Calculated properties

TiCo6Al (Fm-3m) was studied in DFT-r2SCAN, where its V/N equals 11.5 Å³/atom. Pd3GeSb2 (Pnma) was studied in DFT-r2SCAN, where its V/N equals 19.4 Å³/atom.